When AlMe2Cl adsorbed on GaAs(110), with one OH on each top Ga and one H on each top As (associative (non-dissociative) adsorption at 0.74 nm⁻²) is calculated with ωB97M-V//r2SCAN+rVV10 (remark: not checked against measurements; counts from the monomer, though the vapour can be largely dimers; the surface is metastable, as it has a lower form; at best metastable, as a reacted form is lower in r2SCAN+rVV10), the adsorption energy, negative when adsorption is favourable is -1.93 eV.

When an O atom (bonded to 1 In and 2 Ga; 3.00 Å from the defect) at an O vacancy holding two H (charge +2; as one H on metal and a hydroxyl; the missing O was bonded to 2 In, 1 Ga and 1 Zn; nearest metals Ga at 1.7 Å, Zn at 2.2 Å, In at 2.3 Å, In at 2.3 Å and In at 3.7 Å) in amorphous phase of InGaZnO4 (270 K/ps quench) is calculated with r2SCAN (remark: not checked against measurements; a learned potential made the glass; without the cell's charged background, about 0.2 eV higher per unit of positive charge; with the core hole its sign may differ), the O 1s binding energy shift in the initial-state approximation, relative to the O mean in the pristine film is 0.71 eV and the O 1s BE shift (initial state only, same atom, defective minus pristine) is 0.30 eV.

We ran r2SCAN+rVV10//rev-vdW-DF2 on *CH3CH(CH3)NH2 → *CH3CH(CH3)NH + *H on the Ni/Si-terminated NiSi(111) facet (remark: not checked against measurements) and found that its reaction energy for separately adsorbed reactants and products is -0.42 eV.

When Bi2Ta3S6 [P6_3/mcm] (r²SCAN geometry) is calculated with PBEsol + Boltzmann transport with a constant mean free path (remark: not checked against measurements), the three-axis average of the transverse orbital MR at a field-mean free path product of 100 T nm is 1.6 %, the three-axis average of the transverse orbital MR at a field-mean free path product of 1000 T nm is 26 %, the three-axis-averaged longitudinal orbital magnetoresistance at Bλ = 100 T·nm is 0.17 % and the three-axis-averaged longitudinal orbital magnetoresistance at Bλ = 1000 T·nm is 2.6 %.